Simulation summary

[HSE06] RuCu3Al4 [P4/mmm]: lowest optical phonon at the zone centre (negative if imaginary) = 79.85 cm⁻¹
[MACE-MPA-0 (machine-learned potential)] Ca2TeF2 [P-3m1], -1.5% biaxial strain in the (11-20) plane: energy relative to the unstrained cell = 2.796 meV/atom, mean in-plane stress, positive in tension = -1.445 GPa
[r²SCAN] Cr7Si [I4/mmm]: volume = 11.2 Å³/atom
[HSE06] CoRu5Sn6 [C2/m], -2.4% biaxial strain in the (001) plane: density of states within about 0.4 eV of the Fermi level = 0.358 states/eV per atom, spin polarisation near the Fermi level = -30.26 %, largest spin moment on one atom = 2.011 μB
[HSE12s] TiNi2Al5 [P2/m]: computed band gap = 0.00 eV
[PBEsol] K2GeI6 [I4/m]: electron effective mass = 0.18 m_e
[OFR2] CrCoFe6 [I4/mmm] (remark: doubtful): density of states within about 0.2 eV of the Fermi level = 0.897 states/eV per atom, spin polarisation near the Fermi level = -27.01 %, largest spin moment on one atom = 2.368 μB
[r²SCAN] Cs2SnF2Br4 [C2/m]: formation energy = -2.02 eV/atom
[rSCAN] PbSi5CGe5 [P3m1]: density of states within about 0.4 eV of the Fermi level = 0.142 states/eV per atom
[PBEsol] CrIr4 [I4/m]: volume = 13.5 Å³/atom
[GLLB-SC] aluminium arsenate [C222_1], -3% biaxial strain in the (001) plane: electron effective mass = 0.63 m_e
[MACE-MPA-0 (machine-learned potential)] purple plague (AuAl2) [Fm-3m], +1% uniaxial strain along [110]: energy relative to the unstrained cell = 0.765 meV/atom, uniaxial stress, positive in tension = 1.329 GPa
[SevenNet-l3i5 (machine-learned potential)] LuFe2CoC [P4/mmm], on the lattice of ScFe2CoC: shear modulus (Hill average) = 66.85 GPa, Young's modulus (Hill average) = 182.2 GPa, elastic constant C11 = 357.9 GPa, elastic constant C12 = 119.4 GPa, elastic constant C13 = 165.1 GPa, elastic constant C33 = 392.1 GPa
[r²SCAN] In4GaSb2As3 [Cm]: volume = 29.8 Å³/atom
[HSE06] Ba2GaVO6 [Fm-3m], on the lattice of Ba2GaNbO6: computed band gap = 2.80 eV
[LDA] Pb3ZnS4 [R-3m] (remark: doubtful: it includes the strain energy of another functional's geometry): formation energy = -0.56 eV/atom
[r²SCAN] Zr2Co3NiSi4 [P-4m2] (remark: doubtful): formation energy = -0.78 eV/atom
[HSE06] SnMgSSe, isolated sheet (remark: doubtful): ionization potential = 6.19 eV
[r²SCAN] MgVF6 [Cm]: volume = 13.3 Å³/atom
[r²SCAN] Co5Ni [Cmmm], +1.6% uniaxial strain along [100]: density of states within about 0.2 eV of the Fermi level = 0.873 states/eV per atom, spin polarisation near the Fermi level = -70.39 %, largest spin moment on one atom = 1.966 μB, energy relative to the unstrained cell = 1.236 meV/atom, uniaxial stress, positive in tension = 1.886 GPa
[r²SCAN] Fe3Co6Ni2Pd4 [P1]: computed band gap = 0.00 eV
[rev-vdW-DF2] HgB2C8N8 [P-3m1]: electron effective mass = 1.43 m_e
[HSE06] Eu2CN2Cl2 [C2/m]: magnetic moment = 2.00 μB/atom
[SevenNet-l3i5+D3(BJ) (machine-learned potential)] TlTaO4 [P2/c] (remark: without LO-TO splitting): highest zone-center phonon = 782 cm-1